DFT results

| Compound | Space group | Theory | Elastic shear modulus [GPa] | Young's modulus (Y) [GPa] |
|---|---|---|---|---|
| Ni2Pt7 | P-31m | DFT (r2SCAN) | 86 | 232 |
| Al2Ta3Si2S12 | P-62m | DFT (r2SCAN) | 22 | 55 |
| ordered Ga0.875Al0.125P | F-43m | r2SCAN+rVV10 | 57 | 141 |
| RaCu2TiS4 | P2221 | r2SCAN+rVV10 | 23 | 59 |